Simulation summary

| compound | space group | functional | result |
|---|---|---|---|
| tetragonal AgRu$_2$Sc$_3$ | No. 123 | r2SCAN | reflectivity at 450 nm 43 %; reflectivity at 550 nm 41 %; reflectivity at 633 nm 51 %; reflectivity at 650 nm 53 % |
| trigonal MnSrPoO$_6$ | No. 149 | HSE06 | calculated direct gap E$_g$^dir 3.18 eV; bandgap calculated with spin–orbit coupling (SOC) 3.13 eV |
| Ca5Cu | C2/m | r2SCAN | ΔE$_f$ 0.03 eV per atom |
| orthorhombic SnSrS$_2$ | No. 31 | r2SCAN+rVV10 | Sn 5s orbital occupancy per atom 1.9; tin 5s band centre (filled states only, valence band top at zero) -5.83 eV; Sn 5p orbital occupancy per atom 1.7; S 3p orbital occupancy per atom 5.0; sulfur 3p band centre (filled states only, valence band top at zero) -3.01 eV |
| monoclinic Al$_2$In$_4$La$_3$ | No. 12 | r2SCAN | ε$_2$ at 0.5 eV excluding the intraband (Drude) term 55; ε$_2$ at 0.75 eV excluding the intraband (Drude) term 36; ε$_2$ at 1 eV excluding the intraband (Drude) term 27; ε$_2$ at 1.25 eV excluding the intraband (Drude) term 27; ε$_2$ at 1.5 eV excluding the intraband (Drude) term 29; ε$_2$ at 2 eV excluding the intraband (Drude) term 22 |
| rhombohedral AgPtPd$_2$ | No. 166 | r2SCAN | unscreened free-electron (Drude) plasma energy 6.26 eV; minimum Drude plasma frequency over polarization directions 5.21 eV; quasi-static Q$_{LSPR}$ (−ε$_1$/ε$_2$) at 633 nm 0.71; fraction of incident sunlight absorbed by an opaque specimen 28 %; visible light transmission (VLT) through a 10 nm film 24 %; width of the photon-energy range with hyperbolic dispersion 0.00 eV |
| monoclinic Cu$_3$GeSe$_2$S$_2$ | No. 5 | r2SCAN | reflectance dip wavelength 490 nm; reflectivity at the dip 20 % |
| monoclinic NiHg$_2$F$_8$ | No. 12 | r2SCAN+U+rVV10 | E(VB) − E(VB−1) 0.21 eV |
| triclinic C$_{10}$H$_8$Cl$_2$O$_4$ | No. 2 | r2SCAN+rVV10 | E(VB) − E(VB−1) 0.09 eV |
| Ca2LaZn2Si2 | R-3m | r2SCAN+rVV10 | Bader partial charge averaged over Ca sites 0.93 e; Bader partial charge averaged over La sites 1.45 e; Bader partial charge averaged over Zn sites -0.49 e; Bader partial charge averaged over Si sites -1.16 e |
| orthorhombic PbCs$_2$Cl$_3$F | No. 71 | r2SCAN shifted to the HSE06 gap + spin-orbit coupling | long-wavelength refractive index 1.77; electronic dielectric constant 3.14; refractive index n (λ = 589 nm) 1.84; optical anisotropy Δn in the long-wavelength limit 0.159; birefringence (λ = 589 nm) 0.221; constringence 11 |
| RhPt5Zn6 | P2/m | r2SCAN | reflectivity at 450 nm 51 %; reflectivity at 550 nm 57 %; reflectivity at 633 nm 60 %; reflectivity at 650 nm 61 % |
| FrNiPdF5 | Imma | r2SCAN+U | ΔE$_f$ -2.19 eV per atom |
| Y2MgIn2 | P4/mbm | r2SCAN | V/N 26.9 Å³ per atom |
| Zn3AsBr3 | Pm | r2SCAN+rVV10 | d$_{NN}$(Zn–As) 2.34 Å; d$_{NN}$(Zn–Br) 2.43 Å |
| SrPd2Al10 | Cmcm | r2SCAN | ε$_2$ at 3 eV excluding the intraband (Drude) term 17; ε$_2$ at 5 eV excluding the intraband (Drude) term 5.1 |
| La2Pt4GeSi3 | P-4m2 | r2SCAN | modulus of rigidity 53.8 GPa; Young's modulus (Y) 144 GPa; Poisson ratio 0.34; crystal density 10.9 g/cc; B 149 GPa; universal elastic anisotropy index 0.92 |
| monoclinic PaY$_2$Cs$_3$S$_6$ | No. 12 | r2SCAN+rVV10 | ΔE$_f$ -2.01 eV per atom |
| hexagonal InHf$_2$N | No. 194 | r2SCAN | real part ε$_1$ of the complex permittivity for 633 nm light 5.6; imaginary permittivity ε″ at 633 nm 20 |
| Ni3Cu2Ge2 | R-3m | r2SCAN | width of the photon-energy range with hyperbolic dispersion 0.00 eV; mean ε2 over 800–2500 nm (interband only, no Drude term) 27 |
| orthorhombic AlNi$_9$Y$_2$ | No. 65 | r2SCAN | ρλ along the worst axis 16.0 ×10⁻¹⁶ Ω m²; transport spin polarization 15 % |
| Fe2Rh3Ir3 | Pmmm | r2SCAN | Fe 3d orbital occupancy per atom 6.4; band center ε_3d − E$_F$ of occupied Fe states -3.62 eV; Rh 4d orbital occupancy per atom 8.2; band center ε_4d − E$_F$ of occupied Rh states -3.03 eV; Ir 5d orbital occupancy per atom 7.9; band center ε_5d − E$_F$ of occupied Ir states -3.39 eV |
| orthorhombic lanthanum diarsenide | No. 64 | r2SCAN+rVV10 | band center ε_4p − E$_F$ of occupied As states -2.24 eV |
| tetragonal Ac$_2$ONBr | No. 119 | r2SCAN + spin-orbit coupling | r2SCAN E$_g$ w/ SOC 1.35 eV |